compound	system	functional	remark	net growth per cycle of molybdenum at a deposition temperature of 100 °C [atoms/nm²]	net growth per cycle of molybdenum at a deposition temperature of 200 °C [atoms/nm²]	net growth per cycle of molybdenum at a deposition temperature of 300 °C [atoms/nm²]	net growth per cycle of molybdenum at a deposition temperature of 400 °C [atoms/nm²]
Mo deposition on an Mo(110) substrate by thermal ALD with sequential exposures to MoOCl4 and then CH3OH	doses: 10 Pa for 2 s then 100 Pa for 10 s, with 5 s purges	a mean-field microkinetic model on RPBE//rev-vdW-DF2 (worse than guessing on published processes)	this model missed its lab check; saturation is unsure, as dense layers rebuild the surface; no growth of Mo, with solid Mo4O11 favoured; that may be false, as this functional puts deposition too far uphill	0.00	0.00	0.00	0.00